First-principles data

crystal, system, functional, remark, nuclear quadrupole interaction constant C_Q(¹¹⁵In) [MHz]
amorphous InGaZnO4 with a low mass density of 5.24 g cm⁻³, "In atom (bonded to 6 O; 3.83 Å from the defect) at an O vacancy holding two H (charge 0; as two H on metals; the missing O was bonded to 2 Ga and 1 Zn; nearest metals Ga at 1.9 Å, Zn at 2.1 Å, Ga at 2.2 Å, In at 3.4 Å and Ga at 3.7 Å)", LAK on r2SCAN geometries, "such values missed their lab check, which had only other elements; a learned potential made the glass; the sign means little, as η is near 1", 192